DFT results

Calculations on a (010)-oriented surface of Hg3TeSe2 (#44) with r2SCAN meta-GGA yield a surface energy γ of 0.17 J/m2.
Calculations on the (010) surface of Ag2HgGeTe2S2 (P1) with r2SCAN meta-GGA yield a surface energy γ of 0.25 J/m2.
Calculations on the (11-22) surface of Hf5CSb3 (P63/mcm) with r2SCAN meta-GGA yield a surface energy γ of 1.17 J/m2.
With r2SCAN meta-GGA, we obtain for a (11-1)-oriented surface of Hf5Zr3N2 (#12) a surface energy γ of 1.96 J/m2.
Calculations on a (105)-oriented surface of LaIn4 (#74) with r2SCAN meta-GGA yield a surface energy γ of 0.67 J/m2.
With r2SCAN meta-GGA, we obtain for the (310) surface of ZnBe3Se4 (P-43m) a surface energy γ of 0.77 J/m2.
With r2SCAN meta-GGA, we obtain for the (011) surface of Ca2Ga3 (Fdd2) a surface energy γ of 0.88 J/m2.
With r2SCAN+rVV10, we obtain for a (0001)-oriented surface of Hf6ON2 (#162) a surface energy γ of 2.35 J/m2.
Calculations on a (110)-oriented surface of Hf2O (#58) with r2SCAN meta-GGA yield a surface energy γ of 1.99 J/m2.
Calculations on a (010)-oriented surface of La12Y11AlO24(O2)12 (#8) with r2SCAN meta-GGA (remark: perhaps lowered by a distortion) yield a surface energy γ of 1.07 J/m2.
With r2SCAN+rVV10, we obtain for a (01-12)-oriented surface of MoSe7F48 (#148) a surface energy γ of 0.11 J/m2.
With r2SCAN meta-GGA, we obtain for the (210) surface of KTaO3 (Pm-3m) a surface energy γ of 1.21 J/m2.
With r2SCAN meta-GGA, we obtain for a (011)-oriented surface of HfSn15O32 (#69) a surface energy γ of 1.47 J/m2.
Calculations on a (20-1)-oriented surface of Rb2ZrTe3 (#14) with r2SCAN+rVV10 yield a surface energy γ of 0.39 J/m2.
Calculations on a (010)-oriented surface of La17Sn6VO36 (#1) with r2SCAN meta-GGA (remark: perhaps lowered by a distortion) yield a surface energy γ of 0.73 J/m2.
Calculations on the (111) surface of wolframite-type MgMoO4 (P2/c) with r2SCAN+U yield a surface energy γ of 0.80 J/m2.
With r2SCAN meta-GGA, we obtain for the (131) surface of TiGeSi (Cmcm) a surface energy γ of 1.43 J/m2.
With r2SCAN+rVV10, we obtain for the (110) surface of Bi3GeSe6 (Cmc21) a surface energy γ of 0.33 J/m2.
Calculations on a (11-23)-oriented surface of Sn15GeS32 (#166) with r2SCAN meta-GGA yield a surface energy γ of 0.44 J/m2.
Calculations on a (10-14)-oriented surface of ZnSiBiSb (#160) with GGA-PBEsol yield a surface energy γ of 0.31 J/m2.
In experiments on Sn (I41/amd), the mean surface energy is 0.673 J/m² (at melting point, in vacuum, zero creep). With r2SCAN meta-GGA, we obtain for the (001) surface of bct Sn (I4/mmm) a surface energy γ of 0.10 J/m2.
Calculations on the (11-21) surface of SmPd2Al3 (P6/mmm) with r2SCAN meta-GGA yield a surface energy γ of 1.57 J/m2.
With r2SCAN meta-GGA, we obtain for the (110) surface of Ba3In2(PO4)4 (P21/c) (remark: may be polar) a surface energy γ of 0.84 J/m2.
Calculations on a (100)-oriented surface of Zn16Si16Sb31N (#5) with r2SCAN meta-GGA (remark: may be polar) yield a surface energy γ of 0.71 J/m2.